DFT results

| Compound | Case | Functional | Remark | Result |
|---|---|---|---|---|
| non-crystalline InGaZnO4 formed by cooling at 270 kelvin per picosecond | Zn atom (bonded to 4 O; 3.60 Å from the defect) at interstitial H (charge -1; as H on metal; nearest metals Zn at 1.6 Å, Zn at 1.8 Å, In at 2.7 Å, Zn at 3.2 Å and Zn at 3.6 Å) | LAK on r2SCAN geometries | such values missed their lab check; a learned potential made the glass; the structure isn't a minimum in HSE06; usually not the lowest form at this charge | zinc-67 quadrupolar coupling C_Q -15.8 MHz |
| amorphous In-Ga-Zn-O (In:Ga:Zn = 1:3:6) | Zn atom (bonded to 4 O; 2.66 Å from the defect) at interstitial H (charge -1; as a hydroxyl; nearest metals Zn at 2.4 Å, Zn at 2.4 Å, Zn at 2.6 Å, Zn at 2.7 Å and In at 2.7 Å) | DFT (r2SCAN) | such values missed their lab check; a learned potential made the glass; it may ionize in a larger cell; metals trap two of the electrons, and in HSE06 such forms are almost never as stable as charge +1 | zinc-67 quadrupolar coupling C_Q 19.1 MHz; quadrupolar asymmetry 0.59 |
| amorphous In-Ga-Zn-O (In:Ga:Zn = 1:3:2) | Zn atom (bonded to 4 O at 1.91 to 2.07 Å), sample 7, generated by quenching, no defect introduced | LAK on r2SCAN geometries | such values missed their lab check; a learned potential made the glass | zinc-67 quadrupolar coupling C_Q 24.6 MHz |
| amorphous oxide of Ga and Zn in the atomic ratio 1:5 | Zn atom (bonded to 3 O and 1 H; to 4 O without the defect; 1.78 Å from the defect) at an O vacancy holding one H (charge -1; as H on metal; the missing O was bonded to 1 Ga and 3 Zn; nearest metals Zn at 1.4 Å, Zn at 1.9 Å, Zn at 2.0 Å, Ga at 2.3 Å and Zn at 3.3 Å) | LAK on r2SCAN geometries | such values missed their lab check; a learned potential made the glass; it may ionize in a larger cell; metals trap two of the electrons, and in HSE06 such forms are almost never as stable as charge +1 | zinc-67 quadrupolar coupling C_Q 18.9 MHz |
| amorphous In-Ga-Zn-O (In:Ga:Zn = 3:1:2) | Zn atom (bonded to 4 O; 3.71 Å from the defect) at an O vacancy holding one H (charge +1; as H on metal; the missing O was bonded to 3 In and 1 Ga; nearest metals In at 2.0 Å, In at 2.2 Å, In at 2.3 Å, Ga at 2.8 Å and Zn at 3.2 Å) | DFT (r2SCAN) | such values missed their lab check; a learned potential made the glass | zinc-67 quadrupolar coupling C_Q 32.4 MHz; quadrupolar asymmetry 0.29 |
| amorphous oxide of In and Zn in the atomic ratio 1:2 | Zn atom (bonded to 4 O; 2.54 Å from the defect) at interstitial H (charge -1; as a hydroxyl; nearest metals Zn at 2.5 Å, Zn at 2.5 Å, Zn at 2.6 Å, Zn at 2.6 Å and In at 2.7 Å) | DFT (r2SCAN) | such values missed their lab check; a learned potential made the glass; it may ionize in a larger cell; metals trap two of the electrons, and in HSE06 such forms are almost never as stable as charge +1 | zinc-67 quadrupolar coupling C_Q -17.6 MHz; quadrupolar asymmetry 0.60 |
| amorphous In-Ga-Zn-O (In:Ga:Zn = 1:1:2) | Zn atom (bonded to 4 O; 3.62 Å from the defect) at an O vacancy (charge 0; the missing O was bonded to 2 In and 2 Zn; nearest metals Zn at 1.7 Å, In at 2.0 Å, In at 2.1 Å, Zn at 2.4 Å and In at 3.2 Å) | DFT (r2SCAN) | such values missed their lab check; a learned potential made the glass; the sign means little, as η is near 1 | zinc-67 quadrupolar coupling C_Q -17.2 MHz; quadrupolar asymmetry 0.95 |
| amorphous oxide of In and Zn in the atomic ratio 1:3 | Zn atom (bonded to 4 O; 3.15 Å from the defect) at an O vacancy holding two H (charge 0; as two H on metals; the missing O was bonded to 2 In and 2 Zn; nearest metals Zn at 1.9 Å, Zn at 2.3 Å, In at 2.4 Å, In at 2.6 Å and Zn at 2.7 Å) | LAK on r2SCAN geometries | such values missed their lab check; a learned potential made the glass; includes a lasting rearrangement of the glass | zinc-67 quadrupolar coupling C_Q 20.8 MHz |
| amorphous In-Ga-Zn-O (In:Ga:Zn = 1:1:4) | Zn atom (bonded to 4 O at 1.98 to 2.05 Å), sample 4, generated by quenching, no defect introduced | LAK on r2SCAN geometries | such values missed their lab check; a learned potential made the glass | zinc-67 quadrupolar coupling C_Q 19.7 MHz |
| amorphous oxide of In and Zn in the atomic ratio 1:5 | Zn atom (bonded to 4 O at 2.01 to 2.04 Å), sample 1, generated by quenching, no defect introduced | HSE06 on r2SCAN geometries | such values missed their lab check; a learned potential made the glass | zinc-67 quadrupolar coupling C_Q -15.1 MHz |
| amorphous In-Ga-Zn oxide (In:Ga:Zn = 2:1:1) | Zn atom (bonded to 4 O; 3.10 Å from the defect) at interstitial H (charge -1; as H on metal; nearest metals In at 1.8 Å, In at 2.3 Å, Zn at 2.4 Å, Zn at 3.0 Å and Zn at 3.1 Å) | LAK on r2SCAN geometries | such values missed their lab check; a learned potential made the glass; usually not the lowest form at this charge | zinc-67 quadrupolar coupling C_Q 21.0 MHz |
| amorphous Ga-Zn oxide (Ga:Zn = 1:1) | Zn atom (bonded to 5 O; 2.65 Å from the defect) at an O vacancy holding one H (charge -1; as H on metal; the missing O was bonded to 1 Ga and 3 Zn; nearest metals Ga at 1.5 Å, Zn at 1.7 Å, Zn at 1.8 Å, Zn at 2.0 Å and Ga at 3.3 Å) | LAK on r2SCAN geometries | such values missed their lab check; a learned potential made the glass; metals trap two of the electrons, and in HSE06 such forms are almost never as stable as charge +1 | zinc-67 quadrupolar coupling C_Q 15.2 MHz |